## delta′-NbN [P63/mmc], (10-10) surface, 5.2 Å film
optB88-vdW results
remark: doubtful: it includes the strain energy of another functional's geometry
surface formation energy: 2.46 J m⁻²

## MoSi2-type FeAl$_{2}$(100) [I4/mmm], film 8.9 angstroms in thickness
DFT (PBEsol) results
remark: doubtful
mean nearest-neighbor separation: 2.454 Å
slab thickness between the outermost nuclei: 7.479 Å
min. internuclear distance: 2.397 Å

## In$_{3}$Al$_{2}$NAs$_{4}$(010) [R3m], film 4.0 angstroms in thickness
DFT (PBEsol) results
CBM depth below vacuum: 3.78 eV

## NbMo$_{2}$TaS$_{8}$ [P-6m2]
r2SCAN meta-GGA results
DOS within ~0.4 eV of E$_{F}$: 0.330 states/eV per atom

## InScAl$_{2}$O$_{6}$(001) [P2$_{1}$/c], film 7.7 angstroms in thickness
PBEsol0 results
VBM depth below vacuum: 7.46 eV

## Y2TaNbO8 [C2], neutral Y vacancy (site 1 of 2), 24-atom cell
DFT (PBEsol) results
mean outward relaxation of the nearest neighbours around the defect: 0.150 Å
maximum host-atom displacement Δr$_{max}$: 0.282 Å

## CoAuSi$_{4}$(11-20) [R-3m], film 7.8 angstroms in thickness
DFT-LDA results
electron work function: 5.11 eV

## D023 zirconium trialuminide(100), film 10.0 angstroms in thickness
DFT (PBEsol) results
DOS within ~0.2 eV of E$_{F}$: 0.411 states/eV per atom